Calculated properties

(2×2)-O/Ru(0001) (0.25 ML, hcp hollow), I atom (bonded to Si, and to Ru of the surface) of intact adsorbed SiH2I2, coverage = 0.99/nm2; r2SCAN ΔSCF on r2SCAN+rVV10 geometries (remark: not checked against measurements; at best metastable, as a reacted form is lower); ΔE_B(I 3d5/2) relative to Si-bonded I in SiH2I2 gas with the surface's pre-adsorption work function added -2.08 eV; initial-state term of ΔE_B(I 3d5/2) relative to I attached to Si in SiH2I2 gas, after adding the work function Φ of the adsorbate-free surface 0.72 eV; I 3d5/2 core-level shift minus its initial-state part, both relative to I bonded to Si in gas-phase SiH2I2 and with the adsorbate-free surface work function added -2.80 eV
hydroxylated α-Al2O3(0001), with 15.3 bridging OH per nm², I atom (bonded to Ti; accepting 2 H bonds from O; one of 4 alike) of intact adsorbed TiI4, coverage 0.73 per nm²; r2SCAN ΔSCF on r2SCAN+rVV10 geometries (remark: not checked against measurements); core-level I 3d5/2 binding-energy shift (relative to I bonded to Ti in gaseous titanium tetraiodide) -3.33 eV; initial-state part of the I 3d5/2 shift (relative to I bonded to Ti in gaseous titanium tetraiodide) -2.41 eV; final-state (screening) part of the I 3d5/2 shift (relative to I bonded to Ti in gaseous titanium tetraiodide) -0.92 eV
α-cristobalite SiO2(101) surface with 4.9 single silanol groups per nm², I atom (in HfI3; bonded to Hf; accepting an H bond from O; one of 3 alike) of the adsorbed product of the step O-H* + HfI4 → O-HfI3* + HI, coverage = 0.61/nm2; HSE06 ΔSCF on r2SCAN+rVV10 geometries (remark: not checked against measurements; the product may have lower forms); I 3d5/2 XPS chemical shift referenced to the I atom bonded to Hf in the free HfI4 molecule -0.99 eV
clean Si(100)-p(2×2) surface with asymmetric dimers, I atom (bonded to Si; one of 3 alike) of intact adsorbed SiI4, coverage = 0.85/nm2; r2SCAN ΔSCF on r2SCAN+rVV10 geometries (remark: not checked against measurements; at best metastable, as a reacted form is lower; less sure, as electrons probably drifted into a level that the hole pulls down); I 3d5/2 XPS chemical shift referenced to the I atom bonded to Si in the free SiI4 molecule -1.21 eV; electronic relaxation part of the iodine 3d5/2 XPS shift, referenced to I attached to Si in SiI4 vapour -1.90 eV
clean NiSi(010) surface (indexed in Pnma with b as the shortest axis), I atom (bonded to Si of the surface) of reacted SiH2I2 (split into SiH2 (on Ni and Si), I (on Ni) and I (on Si)), coverage = 0.89/nm2; r2SCAN ΔSCF on r2SCAN+rVV10 geometries (remark: not checked against measurements; the thin slab distorts; the surface is metastable, as it has a lower form; other products may be lower); ΔE_B(I 3d5/2) relative to Si-bonded I in SiH2I2 gas with the surface's pre-adsorption work function added -2.69 eV; initial-state term of ΔE_B(I 3d5/2) relative to I attached to Si in SiH2I2 gas, after adding the work function Φ of the adsorbate-free surface -0.04 eV; I 3d5/2 core-level shift minus its initial-state part, both relative to I bonded to Si in gas-phase SiH2I2 and with the adsorbate-free surface work function added -2.65 eV
Ir(111)-(2×2) with 0.25 ML of O in fcc sites, I atom (bonded to Si) of intact adsorbed SiH2I2, coverage = 0.98/nm2; r2SCAN ΔSCF on r2SCAN+rVV10 geometries (remark: not checked against measurements; at best metastable, as a reacted form is lower; a charge-transfer final state, so the main line may lie higher); ΔE_B(I 3d5/2) relative to Si-bonded I in SiH2I2 gas with the surface's pre-adsorption work function added -2.58 eV; I 3d5/2 core-level shift minus its initial-state part, both relative to I bonded to Si in gas-phase SiH2I2 and with the adsorbate-free surface work function added -1.98 eV
clean RuAl(110), I atom (bonded to Si; one of 2 alike) of intact adsorbed SiI4, coverage = 1.00/nm2; RPBE ΔSCF on r2SCAN+rVV10 geometries (remark: not checked against measurements; at best metastable, as a reacted form is lower; a charge-transfer final state, so the main line may lie higher); ΔE_B(I 3d5/2) relative to Si-bonded I in SiI4 gas with the surface's pre-adsorption work function added -2.76 eV
β-Si3N4(0001) (6.0 NH2/nm², 6.0 NH/nm²), I atom (bonded to Hf; accepting 2 H bonds from N; one of 4 alike) of intact adsorbed HfI4, coverage = 0.67/nm2; PBEsol ΔSCF on r2SCAN+rVV10 geometries (remark: not checked against measurements); I 3d5/2 XPS chemical shift referenced to the I atom bonded to Hf in the free HfI4 molecule -2.84 eV
hydroxylated monoclinic HfO2(-111), with 2.3 terminal OH and 2.3 bridging OH per nm², I atom (in HfI3; bonded to Hf, and to Hf of the surface; accepting 2 H bonds from O; one of 2 alike) of the adsorbed product of the step O-H* + HfI4 → O-HfI3* + HI, coverage 0.76 per nm²; r2SCAN ΔSCF on r2SCAN+rVV10 geometries (remark: not checked against measurements; the product may have lower forms); I 3d5/2 XPS chemical shift referenced to the I atom bonded to Hf in the free HfI4 molecule -2.23 eV; initial-state contribution to the iodine 3d5/2 chemical shift from iodine bonded to hafnium in HfI4 vapour -1.27 eV; electronic relaxation part of the iodine 3d5/2 XPS shift, referenced to I attached to Hf in HfI4 vapour -0.96 eV
bare NiAl(110), I atom (bonded to Ti, and to Ni of the surface; one of 2 alike) of intact adsorbed TiI4, coverage 1.08 per nm²; RPBE ΔSCF on r2SCAN+rVV10 geometries (remark: not checked against measurements; at best metastable, as a reacted form is lower); core-level I 3d5/2 binding-energy shift (relative to I bonded to Ti in gaseous titanium tetraiodide, after adding the adsorbate-free surface's work function) -1.76 eV